Task: estimate the r2SCAN+DMFT at 600 K with no U on the anions and a fixed double counting result for Ni3AlO6 (P21/m) (double counting: fixed, bands: r2scan, kelvin: 600, wavelength: 5000) (remark: as a metal, which may be false).
Answer: band gap in the paramagnetic state (DMFT optics) 0.0 eV, 5000 nm optical reflectivity within DMFT 51 %, absorption coefficient at a wavelength of 5000 nm from dynamical mean-field theory 7.0 per μm, conductivity spectral weight from 0 to 0.5 eV in DMFT, normalised to its band-theory value 25 %, DMFT solar absorptance of a flat metal surface 70.8 % and light transmittance τv (metal film, thickness 10 nm, DMFT) 47 %

Q: What does r2SCAN+DMFT at 600 K with no U on the anions give for Ti8O2N3 (R-3m, no. 166) (double counting: following, bands: r2scan, kelvin: 600, wavelength: 5000)?
A: The band gap in the paramagnetic state (DMFT optics) is 0.0 eV, the 5000 nm optical reflectivity within DMFT is 83 %, the absorption coefficient at a wavelength of 5000 nm from dynamical mean-field theory is 26.6 per μm, the conductivity spectral weight from 0 to 0.5 eV in DMFT, normalised to its band-theory value is 100 %, the α_sol (flat surface, DMFT) is 37.9 % and the light transmittance τv (metal film, thickness 10 nm, DMFT) is 24 %.

Task: estimate the r2SCAN+DMFT at 600 K with no U on the anions and a fixed double counting result for CaNiN (calcium nickel nitride) (P4_2/mmc, no. 131) (double counting: fixed, bands: r2scan, kelvin: 600, wavelength: 633).
Answer: band gap in the paramagnetic state (DMFT optics) 0.0 eV, 633 nm optical reflectivity within DMFT 31 %, absorption coefficient at a wavelength of 633 nm from dynamical mean-field theory 24.4 per μm, conductivity spectral weight from 0 to 0.5 eV in DMFT, normalised to its band-theory value 81 %, DMFT solar absorptance of a flat metal surface 59 % and light transmittance τv (metal film, thickness 10 nm, DMFT) 61.7 %

Task: estimate the r2SCAN+DMFT at 600 K with J = 1.2 eV and a fixed double counting result for Mn2CoB2 (Cmmm) (j: 1.2, double counting: fixed, bands: r2scan, kelvin: 600, wavelength: 5000).
Answer: band gap in the paramagnetic state (DMFT optics) 0.0 eV, 5000 nm optical reflectivity within DMFT 80 %, absorption coefficient at a wavelength of 5000 nm from dynamical mean-field theory 23.1 per μm, conductivity spectral weight from 0 to 0.5 eV in DMFT, normalised to its band-theory value 49 %, DMFT solar absorptance of a flat metal surface 40.6 % and light transmittance τv (metal film, thickness 10 nm, DMFT) 23 %

Q: What does r2SCAN+DMFT at 600 K with a fixed double counting give for FeCo6 (R-3) (double counting: fixed, bands: r2scan, kelvin: 600, wavelength: 5000)?
A: The band gap in the paramagnetic state (DMFT optics) is 0.0 eV, the 5000 nm optical reflectivity within DMFT is 93 %, the absorption coefficient at a wavelength of 5000 nm from dynamical mean-field theory is 54.6 per μm, the conductivity spectral weight from 0 to 0.5 eV in DMFT, normalised to its band-theory value is 73 %, the α_sol (flat surface, DMFT) is 23.2 % and the light transmittance τv (metal film, thickness 10 nm, DMFT) is 20 %.

Q: What does r2SCAN+DMFT at 600 K with no U on the anions give for VIrO5 (Pnma, no. 62) (double counting: following, kelvin: 600, wavelength: 365)?
A: The band gap in the paramagnetic state (DMFT optics) is 0.0 eV, the 365 nm optical reflectivity within DMFT is 18 %, the absorption coefficient at a wavelength of 365 nm from dynamical mean-field theory is 30.3 per μm, the conductivity spectral weight from 0 to 0.5 eV in DMFT, normalised to its band-theory value is 96 %, the DMFT solar absorptance of a flat metal surface is 70 % and the light transmittance τv (metal film, thickness 10 nm, DMFT) is 64 %.

Task: estimate the r2SCAN+DMFT at 600 K with no U on the anions result for Mn2ZnTe4 (Fd-3m, no. 227) (double counting: following, bands: r2scan, kelvin: 600, wavelength: 5000).
Answer: band gap in the paramagnetic state (DMFT optics) 0.0 eV, 5000 nm optical reflectivity within DMFT 78 %, absorption coefficient at a wavelength of 5000 nm from dynamical mean-field theory 19.2 per μm, conductivity spectral weight from 0 to 0.5 eV in DMFT, normalised to its band-theory value 83 %, DMFT solar absorptance of a flat metal surface 65.9 % and light transmittance τv (metal film, thickness 10 nm, DMFT) 52 %

Task: estimate the r2SCAN+DMFT at 600 K with a fixed double counting result for Fe7Mn6 (C2/m, no. 12) (double counting: fixed, bands: r2scan, kelvin: 600, wavelength: 5000).
Answer: band gap in the paramagnetic state (DMFT optics) 0.0 eV, 5000 nm optical reflectivity within DMFT 86 %, absorption coefficient at a wavelength of 5000 nm from dynamical mean-field theory 33.8 per μm, conductivity spectral weight from 0 to 0.5 eV in DMFT, normalised to its band-theory value 56 %, α_sol (flat surface, DMFT) 30.2 % and light transmittance τv (metal film, thickness 10 nm, DMFT) 17 %

Task: estimate the PBEsol+DMFT at 600 K with J = 0.5 eV and no U on the anions result for calcite-type iron borate (j: 0.5, double counting: following, bands: pbesol, kelvin: 600, wavelength: 633).
Answer: band gap in the paramagnetic state (DMFT optics) 0.3 eV, 633 nm optical reflectivity within DMFT 23 %, absorption coefficient at a wavelength of 633 nm from dynamical mean-field theory 17.5 per μm, DMFT absorption onset (α = 5 μm⁻¹) in the insulating state 0.9 eV and solar absorptance αs of the 200 nm insulating film (DMFT) 86 %

Q: What does r2SCAN+DMFT at 600 K with a fixed double counting give for YCo (Pm-3m) (double counting: fixed, bands: r2scan, kelvin: 600, wavelength: 5000)?
A: The band gap in the paramagnetic state (DMFT optics) is 0.0 eV, the 5000 nm optical reflectivity within DMFT is 88 % and the α_sol (flat surface, DMFT) is 42.4 %.